Computed values

Task: estimate the HSE06 result for wurtzite GaN with 4.17% Ca and 2.08% Ta on the cation sublattice (fully relaxed, single Ga₄₅Ca₂TaN₄₈ SQS, single domain) (remark: not checked against measurements).
Answer: e33 0.84 C/m2, e31 -0.41 C/m2, e15 -0.29 C/m2 and piezoelectric modulus e31,f of a laterally clamped film -0.65 C/m2